Simulation summary

| Compound | System | Functional | Remark | Hf 4f core-level shift relative to the perfect crystal [eV] |
|---|---|---|---|---|
| m-HfO₂ | oxygen-oxygen pair (Oᵢ–Oᵢ), charge +2, atom: Hf with 8 O at 2.05 to 2.29 Å, 2.3 Å from the defect | HSE06 ΔSCF on r²SCAN geometries | such values missed their lab check, which had only other elements; the frozen core may make Hf's shifts 10 to 20% too large | 0.83 |